C17H14O3 (space group P-1, #2) was studied in r2SCAN+rVV10, where its d_NN(C–H) equals 1.08 Å, its d_NN(C–O) equals 1.23 Å and its shortest C–C bond length equals 1.35 Å.

ScIrBi (space group F-43m, #216) was studied in r²SCAN, where its unscreened free-carrier plasma energy ħω_p equals 4.36 eV, its lowest plasmon energy equals 1.38 eV, its optical transparency window width ΔE above the plasmon equals 0.00 eV, its solar energy absorption of an opaque layer equals 56 %, its luminous transmittance of a 10 nm thick film equals 32 % and its mean ε2 over 800–2500 nm (interband only, no Drude term) equals 10.

Within r²SCAN, ZrFe5Al7 (space group Imm2, #44) is found to have a free-carrier plasma frequency of 3.11 eV, a root-mean-square Fermi velocity of 3.47 ×10⁵ m/s, a ρλ of 20.1 ×10⁻¹⁶ Ω m², a minimum plasma frequency of 2.63 eV, a maximum plasma energy ħω_p of 3.48 eV and a resistivity–mean free path product along the best axis of 16.8 ×10⁻¹⁶ Ω m².

NdAu2Al2 (space group P4/nmm) was studied in r²SCAN, where its absorption cross section per particle volume (C_abs/V) for a small sphere immersed in water, 400 to 700 nm equals 22 μm²/μm³ and its absorption cross section per particle volume (C_abs/V) for a small sphere immersed in water, 700 to 1350 nm equals 5.7 μm²/μm³.

FrRbSO4 (space group P3m1) was studied in r²SCAN, where its hole effective mass in the ab plane equals 11 m_0 and its hole effective mass along the c axis equals 4.7 m_0.

Fe2PdAu (space group P4/mmm) was studied in r²SCAN, where its density of electronic states at ε_F equals 0.57 per eV per atom.

Within r²SCAN, La2NSe (space group R-3m) is found to have a La 5d orbital occupancy per atom of 1.7, a La 5d-band center vs. E_F (occupied states) of -2.72 eV, a La 4f orbital occupancy per atom of 0.2, a La 4f-band center vs. E_F (occupied states) of -2.51 eV, a N 2p orbital occupancy per atom of 4.0 and a N 2p-band center vs. E_F (occupied states) of -2.75 eV.

LiFeGe2O6 (space group C2/c, #15) was studied in r2SCAN+U, where its average Bader charge of Li equals 0.92 e, its average Bader charge of Fe equals 1.98 e, its average Bader charge of Ge equals 2.47 e and its average Bader charge of O equals -1.31 e.

Within r2SCAN+U+rVV10, CaMn3Cl8 (space group R-3m, #166) is found to have a band-gap shift per unit pressure of -64.6 meV/GPa, a theoretical band gap volume deformation potential of 1.29 eV, a theoretical derivative of the smallest direct gap with respect to ln V of 1.29 eV, a relative change in magnetic moment per unit volumetric strain, (dM/M)/(dV/V) of 0.01 and a modulus of hydrostatic compression of 19.9 GPa.

K3Cu3Nb2Se8 (space group C2/c) was studied in r2SCAN+rVV10, where its DOS effective mass m_d* of the conduction band equals 5.9 m_0, its N_c at 300 K equals 3.6e+20 per cm³, its energy difference between the first and second conduction bands equals 0.00 eV, its effective mass of a hole (m*_h) equals 2.4 m_0, its hole DOS mass m_dh equals 4.7 m_0 and its effective density of states for holes at T = 300 K equals 2.5e+20 per cm³.

Na3PaNp2Se6 (space group C2/m, #12) was studied in r2SCAN+rVV10, where its μ_0M equals 0.37 T and its spin polarization of the density of states at the Fermi level equals 100 %.

Cs3NdPm2S6 (space group C2/m) was studied in HSE (remark: 4f levels left out), where its theoretical minimum direct energy gap equals 3.27 eV.